DFT results

When the (100) surface plane of TiRuAgAl (space group I-4m2, tetragonal) (film thickness 7.5 Å) is calculated with BEEF-vdW, the work function is 4.33 eV. When the (111) surface plane of Pt3In8Ga (space group Pm-3m, cubic) (film thickness 11.1 Å) is calculated with rev-vdW-DF2, the work function is 4.28 eV. When the (11-20) surface of CaBSi (space group P-6m2) (8.8 Å film) is calculated with WC, the work function is 3.39 eV. When the (100) surface plane of SrCo2GeN (space group Cmcm, orthorhombic) (film thickness 3.9 Å) is calculated with HSE06, the work function is 3.29 eV. We ran PBEsol on the (101) surface plane of Ag2Zn2Sn (space group P4/mbm, tetragonal) (film thickness 10.7 Å) and found that its work function is 4.26 eV. We ran HSEsol+SOC on the (101) surface plane of PdTl2 (space group I4/mcm, tetragonal) (film thickness 6.5 Å) and found that its work function is 4.06 eV. When the (100) surface of In5PAs4 (space group I4/mmm) (6.0 Å film) is calculated with WC, the work function is 4.51 eV. We ran PBEsol on the (11-20) surface plane of Pt3Ni5 (space group R3m, rhombohedral) (film thickness 6.6 Å) and found that its work function is 4.93 eV. When the (110) surface plane of orthorhombic Ti3Sn (film thickness 5.0 Å) is calculated with PBEsol, the work function is 4.48 eV. When the (101) surface plane of Mg2TiAu3 (space group P4/mmm, tetragonal) (film thickness 12.1 Å) is calculated with TM, the work function is 4.01 eV. We ran HISS on the (10-10) surface plane of Mg2Cu3P (space group P6_3/mmc, hexagonal) (film thickness 12.9 Å) and found that its work function is 3.71 eV. When the (100) surface plane of CaZn3Ga (space group I4mm, tetragonal) (film thickness 6.3 Å) is calculated with PBEsol, the work function is 3.73 eV.